At the r2SCAN level, Ni substituting for Al at the asymmetric 52.2° grain boundary (3 -4 0)/(2 -11 10) (Σ75) in CsCl-type NiAl (lowest arrangement found, 6.5 antisite atoms per nm²) (remark: not checked against measurements; a lower structure may exist; may depend on the cell's size) shows a segregation energy from a substitutional site in bulk NiAl (negative if bound) (mean per antisite atom) of -0.49 eV.